Calculated properties

NiNbP2 (P63/mmc, hexagonal), same cell size and shape as NiMoP2 | PBEsol | mean density of states in a window of roughly ±0.2 eV centred on EF: 0.389 states/eV per atom
AuGeSiP3 (Cm, monoclinic) | PBEsol (remark: without LO-TO splitting) | ω_max(Γ): 482 cm^-1
HfZr2S3Se3 (P3m1) | TASK | mh* (harmonic average over directions): 0.410 m_e
Ta2VCo3 (R-3m, rhombohedral) | PBEsol+DMFT | largest paramagnetic-state d-shell local moment at long times: 0.161 μB | maximum equal-time d-shell moment: 1.828 μB | m*/m_band: 1.215
K3SbS3 (potassium thioantimonite) (R3m, rhombohedral) | HISS | theoretical band gap: 3.89 eV
Ga2SiTe (I-42d, tetragonal), +2% uniaxial deformation along [001] | PET-OMAD-S (machine-learned potential) | volume per atom: 25.5 Å^3/atom
Ti6AlSb2 (P-62m) | WC | mean density of states in a window of roughly ±0.2 eV centred on EF: 0.496 states/eV per atom
wolframite InTaO4 (P2/c), -0.5% uniaxial strain along [010] | r²SCAN+SOC | energy difference ΔE with respect to the unstrained lattice: 0.161 meV atom⁻¹ | uniaxial stress σ (positive in tension): -0.856 GPa